Relaxed structures from a DFT study of an ordered monolayer of the phosphonic acid C7H9O3P (R-PO(OH)2 → RPO3H* + H*, R = benzyl, H* on a surface anion) on bare monoclinic HfO2(-111)

They can include metastable forms, forms that only their symmetry keeps from distorting, and reference structures, such as a clean host or a free molecule. Many lattices were held, and may come from another functional. Learned potentials proposed many of the starting structures, and made any amorphous part.

A slab (14 C, 18 H, 12 Hf, 30 O and 2 P atoms), relaxed in rev-vdW-DF2 with the first 12 atoms held:
76
Lattice="6.2653 3.6776 0 -5.6051 3.6776 0 0 0 36" pbc="T T F"
O -3.946 3.174 1
O 4.985 4.093 1.448
O -1.22 4.177 1.553
Hf -2.428 2.306 1.904
O 2.559 4.306 1.949
O 1.771 1.988 2.135
Hf 3.791 2.556 2.16
Hf 0.645 3.773 2.445
Hf -5.026 3.994 2.425
O 0.221 5.776 2.943
O -0.571 2.208 3.154
O -3.358 3.061 3.492
O 3.73 2.895 4.128
O 1.032 3.852 4.505
O 0.228 0.261 4.74
Hf -0.122 5.707 5.062
O -1.389 4.095 5.226
Hf -0.286 2.254 5.275
O -2.223 1.673 5.544
Hf -3.335 3.487 5.487
Hf 2.785 3.775 5.755
O 1.774 1.821 6.01
O 1.639 5.597 6.292
O 4.477 2.882 6.628
O -0.273 2.621 7.323
O -3.004 3.612 7.674
O 2.404 3.636 7.873
Hf 1.417 1.705 8.11
O -5.409 3.78 8.415
Hf 1.956 5.64 8.465
O -0.021 5.037 8.63
Hf 4.492 3.273 8.667
Hf -1.251 3.435 8.967
O -2.291 1.566 9.07
O -2.478 5.341 9.438
O 0.478 2.518 9.794
H -2.499 5.364 10.418
H 0.485 1.899 10.576
O 1.783 5.896 10.586
O 4.985 3.109 10.715
O -1.63 3.629 11.109
P 0.725 6.684 11.449
H 2.989 5.407 11.593
O 0.662 0.705 11.788
O 3.652 5.336 12.36
P -1.74 2.97 12.483
H 0.061 1.679 12.595
H 0.665 4.654 12.674
C 0.377 5.684 12.936
H -0.721 5.712 12.958
O -0.385 2.516 13.095
H -2.567 5.1 13.086
H -3.589 3.806 13.621
C -2.538 4.135 13.621
C 0.873 6.034 14.316
H 2.353 4.466 14.377
H 5.057 3.966 14.588
C 1.863 5.265 14.94
C -2.132 4.359 15.067
C 0.247 7.052 15.053
H 2.019 2.276 15.195
H -0.623 2.825 15.284
C 2.77 1.694 15.739
C -1.192 3.61 15.781
C 2.226 5.51 16.265
C 0.6 7.286 16.382
H 3.01 4.906 16.73
H -0.572 0.716 16.946
C 1.588 6.513 16.994
C 2.988 1.942 17.092
C -0.968 3.866 17.137
H 2.419 2.729 17.595
H -0.22 3.278 17.676
C -1.681 4.864 17.8
H -4.396 3.024 18.032
H -1.502 5.059 18.86

A slab (14 C, 18 H, 12 Hf, 30 O and 2 P atoms), relaxed in rev-vdW-DF2 with the first 12 atoms held:
76
Lattice="6.2653 3.6776 0 -5.6051 3.6776 0 0 0 36" pbc="T T F"
O -3.946 3.174 1
O 4.985 4.093 1.448
O -1.22 4.177 1.553
Hf -2.428 2.306 1.904
O 2.559 4.306 1.949
O 1.771 1.988 2.135
Hf 3.791 2.556 2.16
Hf 0.645 3.773 2.445
Hf -5.026 3.994 2.425
O 0.221 5.776 2.943
O -0.571 2.208 3.154
O -3.358 3.061 3.492
O 3.734 2.903 4.134
O 1.036 3.86 4.506
O 0.222 0.256 4.745
Hf -0.126 5.705 5.063
O -1.396 4.095 5.202
Hf -0.287 2.258 5.266
Hf -3.337 3.486 5.484
O -2.22 1.669 5.553
Hf 2.786 3.772 5.771
O 1.772 1.821 5.995
O 1.63 5.596 6.307
O 4.469 2.846 6.657
O -0.237 2.69 7.296
O -3.019 3.631 7.644
O 2.389 3.636 7.884
Hf 1.405 1.71 8.097
O -5.404 3.786 8.486
Hf 1.99 5.649 8.464
Hf 4.495 3.273 8.689
O 0.023 5.087 8.806
O -2.216 1.57 8.858
Hf -1.254 3.454 8.939
O -2.488 5.31 9.389
O 0.483 2.564 9.786
H 2.922 1.76 10.345
H 0.526 2.056 10.624
O 2.11 5.9 10.609
O 4.446 3.32 10.854
O -1.86 3.295 10.962
P -3.271 3.134 11.541
H 0.838 5.271 11.475
O -3.961 4.507 11.712
P 4.917 2.908 12.242
O 0.111 5.218 12.18
H 0.434 0.62 12.372
O -0.476 0.349 12.889
H 2.637 2.96 12.908
H 3.802 5.134 12.924
C -3.166 2.272 13.128
H 2.106 5.503 13.288
C 3.554 2.569 13.377
H -2.154 5.15 13.366
H -0.72 2.199 14.321
C -2.733 2.976 14.394
C 3.68 3.052 14.801
H 1.663 3.825 14.846
H -4.655 3.891 14.773
C -1.444 2.767 14.909
H 0.082 5.988 15.104
C -3.654 3.699 15.166
C 2.587 3.673 15.416
C -0.766 6.51 15.553
C -1.113 3.207 16.191
C -3.319 4.142 16.446
H -0.115 3.003 16.588
C 2.658 4.093 16.745
C 4.916 3.255 16.879
H 1.55 1.017 17.036
C -2.055 3.877 16.974
H 1.8 4.593 17.202
H 0.228 6.76 17.448
C 3.827 3.892 17.479
H -1.799 4.21 17.982
H 3.892 4.237 18.513

A slab (14 C, 18 H, 12 Hf, 30 O and 2 P atoms), relaxed in rev-vdW-DF2 with the first 12 atoms held:
76
Lattice="6.2653 3.6776 0 -5.6051 3.6776 0 0 0 36" pbc="T T F"
O -3.946 3.174 1
O 4.985 4.093 1.448
O -1.22 4.177 1.553
Hf -2.428 2.306 1.904
O 2.559 4.306 1.949
O 1.771 1.988 2.135
Hf 3.791 2.556 2.16
Hf 0.645 3.773 2.445
Hf -5.026 3.994 2.425
O 0.221 5.776 2.943
O -0.571 2.208 3.154
O -3.358 3.061 3.492
O 3.721 2.897 4.127
O 1.033 3.831 4.503
O 0.241 0.276 4.739
Hf -0.123 5.703 5.051
O -1.393 4.096 5.242
Hf -0.28 2.256 5.276
O -2.216 1.669 5.52
Hf -3.344 3.468 5.49
Hf 2.784 3.793 5.763
O 1.795 1.814 6.075
O 1.612 5.59 6.27
O 4.497 2.902 6.607
O -0.269 2.67 7.327
O -3.006 3.403 7.664
O 2.504 3.783 7.903
Hf 1.419 1.686 8.142
O -5.396 3.792 8.483
Hf 4.491 3.183 8.64
O 0.057 5.101 8.639
Hf 1.981 5.685 8.56
Hf -1.221 3.584 8.906
O -2.398 5.307 9.047
O -2.141 1.582 9.365
O 0.474 2.597 9.765
H -2.066 1.441 10.347
H 0.909 2.516 10.642
O 1.957 5.98 10.649
O 4.573 2.964 10.789
O -1.471 4.092 11.096
P -1.721 5.542 11.618
O 2.334 2.127 11.739
H -1.888 2.803 11.923
P 2.348 5.663 12.108
O -2.31 1.911 12.188
H 2.126 3.119 12.156
O 1.813 4.343 12.624
H -5.277 3.852 12.72
H -3.596 4.094 13.136
C -4.411 3.357 13.191
H -0.001 5.38 13.161
C -1.035 5.727 13.266
H 4.589 3.146 13.384
C -1.604 5.107 14.513
H -0.116 3.542 14.562
C 1.573 6.701 14.641
H -0.585 0.896 14.81
H 2.443 2.906 14.77
H 3.04 5.123 14.833
C -0.946 4.015 15.098
C 2.963 2.053 15.218
C -0.057 0.088 15.33
C 2.256 5.694 15.335
C -1.283 3.593 16.384
C 2.624 1.625 16.503
C 5.892 3.478 16.658
C 1.946 5.41 16.665
H -0.739 2.761 16.839
H 1.82 2.129 17.046
C -2.288 4.248 17.097
H 5.109 4.049 17.164
H 2.485 4.611 17.182
C 0.952 6.128 17.328
H -2.543 3.925 18.109
H 0.691 5.886 18.361

A slab (7 C, 9 H, 12 Hf, 27 O and 1 P atoms), relaxed in rev-vdW-DF2 with the first 12 atoms held:
56
Lattice="6.2653 3.6776 0 -5.6051 3.6776 0 0 0 36" pbc="T T F"
O -3.946 3.174 1
O 4.985 4.093 1.448
O -1.22 4.177 1.553
Hf -2.428 2.306 1.904
O 2.559 4.306 1.949
O 1.771 1.988 2.135
Hf 3.791 2.556 2.16
Hf 0.645 3.773 2.445
Hf -5.026 3.994 2.425
O 0.221 5.776 2.943
O -0.571 2.208 3.154
O -3.358 3.061 3.492
O 3.726 2.887 4.134
O 1.034 3.854 4.505
O 0.224 0.251 4.743
Hf -0.125 5.701 5.053
O -1.39 4.092 5.23
Hf -0.286 2.25 5.277
O -2.227 1.669 5.532
Hf -3.334 3.488 5.485
Hf 2.79 3.755 5.775
O 1.765 1.814 6.007
O 1.633 5.582 6.3
O 4.485 2.876 6.636
O -0.229 2.651 7.32
O -3.045 3.68 7.665
O 2.373 3.56 7.905
Hf 1.402 1.695 8.154
Hf 1.929 5.613 8.428
O -2.237 1.566 8.589
O -5.406 3.746 8.608
Hf 4.478 3.233 8.682
O -0.062 5.052 8.709
Hf -1.295 3.389 8.946
O -2.48 5.25 9.556
O 0.463 2.55 9.829
H 2.978 1.81 10.498
O 2.125 5.328 10.495
H 0.337 2.15 10.711
O 4.238 3.842 10.741
O -1.92 2.778 10.942
P 3.519 5.156 11.157
H -3.168 3.999 12.716
H -1.69 5.969 12.72
C 2.009 1.301 12.925
C 2.846 2.414 12.914
C 3.195 4.913 12.936
C 2.321 3.702 13.102
H -0.011 0.571 13.157
C 0.639 1.45 13.165
C 0.121 2.725 13.405
C 0.955 3.841 13.357
H 4.161 4.776 13.442
H 2.707 5.807 13.351
H 0.534 4.841 13.502
H -0.941 2.868 13.605

A slab (7 C, 9 H, 12 Hf, 27 O and 1 P atoms), relaxed in rev-vdW-DF2 with the first 12 atoms held:
56
Lattice="6.2653 3.6776 0 -5.6051 3.6776 0 0 0 36" pbc="T T F"
O -3.946 3.174 1
O 4.985 4.093 1.448
O -1.22 4.177 1.553
Hf -2.428 2.306 1.904
O 2.559 4.306 1.949
O 1.771 1.988 2.135
Hf 3.791 2.556 2.16
Hf 0.645 3.773 2.445
Hf -5.026 3.994 2.425
O 0.221 5.776 2.943
O -0.571 2.208 3.154
O -3.358 3.061 3.492
O 3.719 2.887 4.122
O 1.029 3.829 4.504
O 0.244 0.279 4.738
Hf -0.121 5.708 5.049
Hf -0.279 2.253 5.3
O -1.38 4.098 5.265
O -2.22 1.676 5.513
Hf -3.334 3.478 5.486
Hf 2.784 3.792 5.742
O 1.803 1.813 6.079
O 1.627 5.597 6.256
O 4.494 2.94 6.581
O -0.284 2.598 7.365
O -2.997 3.431 7.688
O 2.485 3.748 7.883
Hf 1.458 1.647 8.163
O -5.408 3.77 8.449
O -0.023 5.088 8.417
Hf 1.923 5.667 8.488
Hf 4.444 3.186 8.618
Hf -1.194 3.575 8.952
O -2.401 5.317 9.207
O -2.304 1.647 9.454
O 0.47 2.49 9.77
H 4.004 5.076 10.404
O 1.514 5.478 10.559
H 0.743 2.648 10.693
O 4.947 3.138 10.683
O -0.723 4.286 11.037
P 0.098 5.577 11.223
H -3.325 2.933 12.445
H -2.344 5.185 12.401
C 2.24 1.386 12.754
C -3.925 3.79 12.762
C 0.366 5.927 12.988
C 1.48 2.49 13.14
H 1.943 3.48 13.126
C -5.265 3.607 13.123
H 1.001 5.141 13.417
C -0.418 1.043 13.509
C 0.149 2.318 13.529
H -0.612 5.887 13.493
H -0.46 3.174 13.828
H 4.798 4.586 13.789

A slab (7 C, 9 H, 12 Hf, 27 O and 1 P atoms), relaxed in rev-vdW-DF2 with the first 12 atoms held:
56
Lattice="6.2653 3.6776 0 -5.6051 3.6776 0 0 0 36" pbc="T T F"
O -3.946 3.174 1
O 4.985 4.093 1.448
O -1.22 4.177 1.553
Hf -2.428 2.306 1.904
O 2.559 4.306 1.949
O 1.771 1.988 2.135
Hf 3.791 2.556 2.16
Hf 0.645 3.773 2.445
Hf -5.026 3.994 2.425
O 0.221 5.776 2.943
O -0.571 2.208 3.154
O -3.358 3.061 3.492
O 3.725 2.881 4.135
O 1.034 3.854 4.507
O 0.225 0.251 4.743
Hf -0.127 5.7 5.054
O -1.39 4.092 5.237
Hf -0.288 2.247 5.276
O -2.232 1.669 5.523
Hf -3.334 3.49 5.485
Hf 2.794 3.753 5.776
O 1.762 1.816 6.011
O 1.63 5.581 6.304
O 4.492 2.882 6.638
O -0.254 2.619 7.322
O -3.052 3.678 7.664
O 2.372 3.559 7.898
Hf 1.391 1.704 8.155
Hf 1.929 5.621 8.415
O -2.245 1.561 8.589
O -5.404 3.754 8.639
Hf 4.479 3.229 8.696
O -0.068 5.05 8.706
Hf -1.308 3.379 8.954
O -2.479 5.257 9.555
O 0.486 2.601 9.85
H 0.959 3.296 10.361
H 2.955 1.735 10.511
O 2.077 5.138 10.47
O 4.268 3.832 10.75
O -2.064 2.791 10.897
P 3.487 5.112 11.149
H -3.174 3.976 12.839
H -1.712 5.956 12.755
C 3.157 4.901 12.926
C 1.996 1.28 13.02
C 2.825 2.399 12.957
C 2.292 3.686 13.119
H -0.014 0.543 13.296
C 0.631 1.426 13.272
H 2.657 5.798 13.316
C 0.926 3.823 13.383
H 4.124 4.788 13.437
C 0.103 2.701 13.473
H 0.501 4.823 13.51
H -0.958 2.842 13.681
